Computed values

- Fe$_5$Ni$_2$PdPt$_2$(110) surface (Pmmm, orthorhombic), 8.5 Å film: r2SCAN net magnetic moment μ 1.79 μ_B/atom
- UFe2P2 (P4/nmm), Mn substituting for Fe (4-fold site), 12.5% Mn: r2SCAN+SOC (remark: doubtful) M$_{tot}$ per cell 0.921 Bohr magnetons, maximum spin magnetic moment on a single atom 0.876 Bohr magnetons, largest orbital moment magnitude on any atom 0.501 Bohr magnetons